gas-phase dissociative electron attachment e⁻ + C6F14 → n-C4F9⁻ + C2F5, parent molecule: perfluorohexane
functional: B2GP-PLYP-D3(BJ)//ωB97X-D3(BJ)
remark: not checked against measurements
thermochemical threshold energy at 0 K: 1.53 eV

gas-phase dissociative electron attachment e⁻ + Zr(NH2)3(NMe2) → Zr(NH2)3 + NMe2⁻
functional: B2GP-PLYP-D3(BJ)//ωB97X-D3(BJ)
remark: not checked against measurements
thermochemical threshold energy at 0 K: 3.37 eV